Calculated properties

We ran r²SCAN on CaRuO4 in P-1 and found that its second-order elastic constant C24 is -12.9 GPa, its second-order elastic constant C25 is -6.7 GPa, its second-order elastic constant C26 is 12.7 GPa, its second-order elastic constant C34 is -6.6 GPa, its second-order elastic constant C35 is -17.1 GPa and its second-order elastic constant C36 is -6.2 GPa. When AsO2 in Pnma is calculated with r2SCAN+rVV10, the mdh* is 9.2 m₀, the effective density of states in the valence band at 300 K is 7e+20 per cm³ and the energy spacing of the two uppermost valence bands is 0.00 eV.